DFT results

harmonic transition-state theory on RPBE//rev-vdW-DF2 predicts that the reaction RuCp2* → Ru(cyclo[CCHCHCHCH])(Cp)* + H* on Ru(0001) has a log10 of the backward rate constant in s⁻¹ (300 °C, per site at unit coverages) of -3.9 and a log10 of the reaction probability per collision from the gas (300 °C) of -8.8.

harmonic transition-state theory on RPBE//rev-vdW-DF2 predicts that the reaction MoOBr4* → MoOBr3* + Br* on Si-terminated tetragonal MoSi2(112) (remark: further bonds break past the saddle) has a log10 of the backward rate constant in s⁻¹ (300 °C, per site at unit coverages) of -0.4 and a log10 of the reaction probability per collision from the gas (300 °C) of 0.0.

harmonic transition-state theory on rev-vdW-DF2 gives the reaction SiBrI2* → SiI2* + Br* on Si-terminated tetragonal WSi2(112) (remark: this method missed its lab check on barriers; a pose with a barely broken bond is lower; the saddle has no imaginary mode on a rigid slab) a log10 of the backward rate constant in s⁻¹ (300 °C, per site at unit coverages) of 7.2.

harmonic transition-state theory on RPBE//rev-vdW-DF2 predicts that the reaction SiBr2I* → SiBrI* + Br* on Si-terminated C49-TiSi2(021) (axes a < c < b) (remark: the surface itself rearranges; the barrier may be far too high, as the path may not begin at the reactant's lowest pose) has a log10 of the backward rate constant in s⁻¹ (300 °C, per site at unit coverages) of 2.7.

harmonic transition-state theory on RPBE//rev-vdW-DF2 gives MoI3* dissociation to MoI2* + I* at the (321) surface of molybdenum a log10 of the backward rate constant in s⁻¹ (300 °C, per site at unit coverages) of 9.7.

harmonic transition-state theory on RPBE//rev-vdW-DF2 predicts that the reaction Al(hfac)(CH3)* → Al(CH3)* + hfac* on Al-terminated θ-CuAl2(001) (hfac: hexafluoroacetylacetonate) (remark: the surface itself rearranges; the saddle has no imaginary mode on a rigid slab; the barrier may be too low, as DFT didn't follow the whole path) has a log10 of the backward rate constant in s⁻¹ (300 °C, per site at unit coverages) of 3.6.

harmonic transition-state theory on r2SCAN+rVV10//rev-vdW-DF2 predicts that BHCl* dissociation to BCl* + H* at the (211) surface of rhodium (remark: the same calculation in rev-vdW-DF2 missed its lab check on barriers; the slab's lower magnetic state isn't used) has a log10 of the backward rate constant in s⁻¹ (300 °C, per site at unit coverages) of 8.2.